With ωB97X-D3(BJ), we obtain for the transition state of the gas-phase protolysis MoO2I2 + HN(CH3)2 → MoO2(N(CH3)2)I + HI (on the singlet surface) a magnitude of the imaginary frequency of 615 cm-1 and a total Hirshfeld charge on the first reactant's atoms of -0.21 e.
With r2SCAN with half a core hole, we obtain for an O atom (of a hydroxyl; neighbours In at 2.11 Å (which has 5 O), In at 2.25 Å (5 O), In at 2.31 Å (6 O); H at 0.989 Å; 0.99 Å from the defect) at interstitial H (charge +1; as a hydroxyl; nearest metals In at 2.5 Å, In at 2.6 Å, Ga at 2.6 Å, In at 2.6 Å and In at 2.7 Å) in amorphous indium gallium oxide with an atomic In:Ga ratio of 2:1 (broadening width 1 eV, energies corrected to reproduce the experimental peak in ZnO) (remark: not checked against measurements; a learned potential made the glass) a peak cross-section of the O K-edge absorption (1st of 2 peaks) of 1.08 Mb and a peak cross-section of the O K-edge absorption (2nd of 2 peaks) of 1.25 Mb.
With PBEsol, we obtain for an α-In2Se3-type monolayer of Al2Se2Te (Se-Al-Se-Al-Te from the bottom) (relaxed from a polar start, fourfold metal below and sixfold above) (remark: not checked against measurements) a calculated band gap of 0.2 eV.
With r2SCAN, we obtain for interstitially incorporated Al in amorphous GeSe (in charge state +1, mean value across supercells) (remark: a learned potential made the glass) a Bader charge of Al (at the start of migration) of 2.19 e, a net spin moment (at the start of migration) of 0.0 μB, a distance from Al to its nearest atom (at the start of migration) of 2.34 Å and a strain energy of the glass (at the start of migration) of 2.04 eV.
With binary-encounter-Bethe (BEB) theory on G0W0 levels//ωB97X-D3(BJ), we obtain for gaseous Ta(NH2)3 (name: triamidotantalum) (remark: not checked against measurements) a total electron-impact ionization cross section at 50 eV of 15.6 Å², a total electron-impact ionization cross section at 70 eV of 15.9 Å², a total electron-impact ionization cross section at 100 eV of 15.1 Å², a total electron-impact ionization cross section at 200 eV of 11.8 Å², a total electron-impact ionization cross section at 500 eV of 6.83 Å² and a total electron-impact ionization cross section at 1000 eV of 4.12 Å².
Calculations on the etch step (*N)2(*NH)Si(OH) + H2O(g) + H2O(g) → (*N)2Si(OH)2···*NH2 + H2O(g) (H2O adding across the Si-N back bond (to *NH), with a second H2O as the proton's relay) on β-Si3N4(0001) slab capped with 6.0 OH/nm² and 6.0 NH/nm² (computational cell spanning 1.50 nm² in the surface plane) with RPBE//r2SCAN+rVV10 (remark: r2SCAN+rVV10 missed its lab check on barriers; a higher saddle may lie on the way; the surface is metastable, as it has a lower form) yield an activation barrier (from the adsorbed state) of 3.16 eV, a transition-state energy (relative to the separated reactants) of 2.65 eV and a reverse barrier (from the adsorbed products) of 1.21 eV.
With rev-vdW-DF2, we obtain for the SiCl3–Cl bond-breaking step SiCl4* → SiCl3* + Cl* on Si-terminated TaSi2(10-12) with 6.5 CH3 nm⁻² preadsorbed (1.53 nm² of surface per periodic cell) (remark: this method missed its lab check on clean surfaces' barriers; the surface itself rearranges; the barrier may be too low, as DFT didn't follow the whole path) an activation barrier from the adsorbed reactant of 0.74 eV and an energy of the transition state relative to the gas-phase reactant of 0.38 eV.
With RPBE at r2SCAN's lattice, we obtain for B on C's site next to Mg on C's site in C [Fd-3m] (charge 0, Cs but nearly C3v symmetry, local vibrational mode: the 2nd highest of 2) a harmonic wavenumber of 1367 cm-1.
With optB88-vdW//rev-vdW-DF2, we obtain for the reaction cyclo[CH(SiI2)CHCHCHCH]* → cyclo[CH(SiI)CHCHCHCH]* + I* on Si-terminated C49-TiSi2(021) (axes a < c < b) (remark: the same calculation in rev-vdW-DF2 missed its lab check) an activation barrier from the adsorbed reactant of 0.01 eV.
Calculations on the aqueous cleavage of the Si-O bond of Si(CH3)(OH)2-OSiH3 (a cluster model of a low-k organosilicate) by HF (2 further explicit waters, etchant at 1 mol/L, associative path) with PBE0-D3(BJ)/SMD//B3LYP-D4 (remark: this method missed its lab check) yield a Gibbs energy of the reactant complex relative to the separated reactants (25 °C) of 15.3 kJ/mol, a Gibbs energy of the first transition state relative to the separated reactants (Si-F forms and 2 H transfers, 25 °C) of 69.1 kJ/mol, a Gibbs energy of the first intermediate relative to the separated reactants (adduct, 25 °C) of 66.0 kJ/mol, a Gibbs energy of the second transition state relative to the separated reactants (2 H transfers, 25 °C) of 65.5 kJ/mol, a Gibbs energy of the second intermediate relative to the separated reactants (adduct, 25 °C) of 48.9 kJ/mol and a Gibbs energy of the product complex relative to the separated reactants (25 °C) of 9.6 kJ/mol.
Calculations on interstitial O near the a-HfO2/a-InGaZnO4 interface (in a-InGaZnO4, 1.6 Å from interface 1, bonded to 1 In, 1 O and 1 Zn for q = 0, to 1 Hf, 1 In and 1 Zn for q = -2) with HISS (remark: one site in one model; shallow levels aren't counted; includes a wider rearrangement of the stack) yield a stable charge with the Fermi level at the VBM of amorphous InGaZnO4 of 0.00 e and a stable charge with the Fermi level at the CBM of amorphous InGaZnO4 of -2 e.
With r2SCAN ΔSCF, we obtain for Bi on B's site in cubic BAs [F-43m] (charge 0, atom: As with 3 B at 2.02 to 2.04 Å and 1 Bi at 2.59 Å, 2.6 Å from the defect) (remark: such values missed their lab check; one k-point can split like atoms by about 0.3 eV) a core-level As 3d binding-energy shift (relative to the perfect crystal) of -0.59 eV, an initial-state part of the As 3d shift (relative to the perfect crystal) of -0.16 eV and a final-state (screening) part of the As 3d shift (relative to the perfect crystal) of -0.43 eV.
Calculations on the reaction Cu* + SMe2(g) → Cu(SMe2)* at a top Cu atom (originally bonded to 3 Cl) on CuCl (110) surface (simulation cell with a 1.60 nm² cross-section parallel to the surface) with HSE06-D3(BJ)//r2SCAN+rVV10 (remark: not checked against measurements; the whole slab distorted, so it may not be the real surface) yield a reaction energy of the ligand's uptake of -1.02 eV.
With r2SCAN, we obtain for the O atom (of those within 4 Å) whose 1s level changes most at an O vacancy (charge +2) in In-Ga-Zn oxide (amorphous, 3:1:1 metal atomic ratio) (remark: such values missed their lab check; a learned potential made the glass; some sites aren't minima in HSE06; some sites include a lasting rearrangement of the glass) a size of the quadrupole coupling C_Q of ¹⁷O (mean over the 4 sites where it's bonded to 3 In) of 5.63 MHz, a size of the quadrupole coupling C_Q of ¹⁷O (mean over the 4 sites where it's bonded to 4 In) of 2.67 MHz and a size of the quadrupole coupling C_Q of ¹⁷O (mean over the 5 sites where it's bonded to 1 In, 1 Ga and 1 Zn) of 4.07 MHz.
With optB88-vdW//rev-vdW-DF2, we obtain for the reaction Si(CH3)3* → Si(CH3)2* + CH3* on Al/Cu-terminated θ-CuAl2(101) (remark: the same calculation in rev-vdW-DF2 missed its lab check) an activation barrier from the adsorbed reactant of 0.78 eV.
Calculations on a bilayer of BiTeBr (Te-Bi-Br from the bottom) in AbC CaB stacking (sites lettered from the bottom, anions in capitals) with HSE06-D3(BJ) on r2SCAN+rVV10 geometries (remark: not checked against measurements) yield an electrostatic potential step (vacuum above minus below) of -1709.0 mV.
Calculations on an O atom (bonded to 4 In; 3.70 Å from the defect) at interstitial H (charge -1; as a hydroxyl; nearest metals In at 2.5 Å, In at 2.7 Å, In at 2.8 Å, In at 3.2 Å and In at 3.3 Å) in amorphous In-Ga-Zn oxide (In:Ga:Zn = 4:1:1) with r2SCAN (remark: not checked against measurements; a learned potential made the glass; metals trap two of the electrons, and in HSE06 such forms are almost never as stable as charge +1; includes a lasting rearrangement of the glass; without the cell's charged background, about 0.2 eV higher per unit of positive charge; with the core hole its sign may differ) yield an initial-state O 1s binding-energy shift (relative to its element's mean in the defect-free film) of -0.20 eV and an initial-state O 1s binding-energy shift (relative to the same atom without the defect) of -0.14 eV.
Calculations on MoCl4 on NH-precovered Mo(321) (12.6 NH/nm²) (1.11 nm² of surface per periodic cell) with r2SCAN+rVV10//rev-vdW-DF2 (remark: the same calculation in rev-vdW-DF2 missed its lab check on clean surfaces; it may split as it lands; an adsorbed state may be short-lived) yield a change in adsorption energy from the clean surface (positive if weaker) of 1.15 eV.
Calculations on adsorbed Si3H8 reacting with adsorbed I to give adsorbed SiH3SiH2SiH2 plus adsorbed HI on the Si-terminated (110) surface of Mo3Si precovered with 5.9 I per nm² (1.35 nm² of surface per periodic cell) with optB88-vdW//rev-vdW-DF2 (remark: the same calculation in rev-vdW-DF2 missed its lab check on clean surfaces' barriers; the layer rearranges into a higher form than its reference, and a lower one may exist; it binds differently on the clean surface) yield an energy of the transition state less that on the clean surface, both relative to the gas of 3.51 eV.
With r2SCAN+rVV10, we obtain for O3 on α-cristobalite SiO2 (101) with 4.9 Si-H groups per square nanometre (intact molecule, surface coverage 0.61 nm^-2) (remark: at best metastable, as a reacted form is lower in r2SCAN+rVV10) a shortest nonbonded distance from adsorbate O to surface O of 2.87 Å and a largest change in O-O bond length on adsorption of 0.003 Å.
Calculations on an iridium-on-aluminum substitution (Ir_Al) in Al4Sb3As [P-43m, no. 215] (ordered alloy) with r2SCAN+rVV10 with HSE06 band edges (remark: spin-orbit coupling matters here, and is left out; less sure for a partly filled d or f shell; a charge may not be stable; a lower state may be missing) yield a transition level above valence band (+2/+1) of 0.12 eV and a transition level below conduction band (+2/+1) of 1.30 eV.
Calculations on a Cl atom (in Cl3Zr; bonded to Zr, and to Zn of the surface) of reacted ZrCl4 (split into Cl3F2Zr (with F2 from the slab, on O and Zn) and Cl (on Zn)) on wurtzite ZnO(10-10) fluorinated to 11.9 F/nm² (0.75 nm⁻² coverage) with HSE06 ΔSCF on r2SCAN+rVV10 geometries (remark: its lab check passed, but had no case like this; the surface is metastable, as it has a lower form; other products may be lower) yield a core-level Cl 2p3/2 binding energy (from the vacuum level of the adsorbate-free surface, calibrated to one measured line) of 206.13 eV.
With r2SCAN, we obtain for F_O in amorphous Ga-Zn oxide (Ga:Zn = 1:1) (3-fold O site, pre-defect distances 1.80/1.83 Å to Ga and 1.95 Å to Zn) (remark: a learned potential made the glass; not checked against measurements; one site in one model) a Fermi level, counted upwards from the conduction band minimum, at which the ion takes two electrons and parts into a neutral O vacancy and a distant ion (charge +1) of 0.33 eV.
Calculations on an O atom (bonded to 1 In, 1 Ga and 1 Zn; 3.19 Å from the defect) at an O vacancy (charge +2; the missing O was bonded to 1 In, 1 Ga and 2 Zn; nearest metals In at 2.2 Å, Zn at 2.3 Å, Ga at 2.5 Å, Zn at 2.6 Å and In at 3.6 Å) in In-Ga-Zn oxide (amorphous, 3:2:1 metal atomic ratio) with LAK on r2SCAN geometries (remark: such values missed their lab check; a learned potential made the glass; includes a lasting rearrangement of the glass; the sign means little, as η is near 1) yield a quadrupole coupling C_Q of ¹⁷O of 4.55 MHz.